formula  system  theory  remark  computed mean energy of the In p level in the gap (above the valence band edge) [eV]  computed bottom of the In p level in the gap (above the valence band edge) [eV]  computed top of the In p level in the gap (above the valence band edge) [eV]  occupancy of the In p level in the band gap [%]  share on In of the In p level in the gap [%]
3C-SiC (F-43m) with In on 6.25% of the C sites (3.0×10²¹ cm⁻³)  periodic array of neutral dopants, at the undoped r2SCAN lattice, no spin-orbit coupling  HSE06 on r2SCAN geometries  not checked against measurements; the valence band edge is ill-defined  1.56  1.52  1.59  100  31